First-principles data

At the EAM (force field) level, the Pd4Ag (001) surface (Immm) (20.8 Å thick film) shows an E_surf of 1.90 J m⁻².
At the DFT-r2SCAN level, a substitutional Mn impurity at the Rh site (Mn_Rh) in MoIr2Rh (Cmcm) (1-in-8 replacement) shows an electronic density of states near the Fermi level (within about 0.4 eV) of 0.625 states/eV per atom.
According to DFT-HSE06, RbCrSe2 (R-3m) has a calculated width of the largest electronic gap close to E_F of 1.615 eV, a calculated HOMO-LUMO gap of 1.615 eV and a maximum site-projected spin moment of 3.233 Bohr magnetons.
According to r2SCAN+rVV10, a substitutional Cu impurity at the Pd site (Cu_Pd) in FeSi-type PdAl (1-in-16 replacement) has an electronic density of states near the Fermi level (within about 0.4 eV) of 0.210 states/eV per atom.
According to DFT-PBEsol, the (100) surface of BaIn2Ga2 (I4/mmm) (7.1 Å film) has an electronic density of states near the Fermi level (within about 0.2 eV) of 0.663 states/eV per atom.
According to PET-OMAD-S (machine-learned potential), a neutral Al antisite on the P site (Al_P) (site 3 of 6) in In3GaAl2P6 (Pm) (24-atom supercell, referenced to the pure elements) has an energy of formation of 3.30 eV.
At the LAK level, the (100) surface of AuSnAs (C2) (16.7 Å film) (remark: doubtful: it includes the strain energy of another functional's geometry) shows an E_surf of 0.54 J m⁻².
At the SCAN+rVV10 level, the BeCdSe2 (010) surface (Pmc21) (7.0 Å thick film) shows an ionization potential of 5.77 eV.
According to DFT-r2SCAN, a neutral vacancy on the P sublattice (V_P) (site 2 of 4) in In5Ga3P4As4 (R3m) (48-atom simulation cell) has an average outward breathing displacement of the defect's nearest neighbours of -0.065 angstrom and a greatest distance moved by any host atom of 0.727 angstrom.
At the r2SCAN+rVV10 level, the (100) surface of Ti2RuCoSi2 (Pmn21) (3.8 Å film) shows an electronic density of states near the Fermi level (within about 0.2 eV) of 0.750 states/eV per atom.
According to DFT-r2SCAN, a substitutional Hf impurity at the Zr site (Hf_Zr) (7-fold site) in Zr5Te4 (I4/m) (1-in-15 replacement) has a lattice parameter along the a axis of 10.85 angstrom, a unit-cell parameter c of 3.875 angstrom, an average of the 7 shortest interatomic distances from the doping site of 2.993 angstrom and a volumetric strain based on volume per atom of -0.342 %.
According to DFT-PBEsol, Sr2Cu3Ga4Ge (P-4m2) has an electronic density of states near the Fermi level (within about 0.4 eV) of 0.405 states/eV per atom.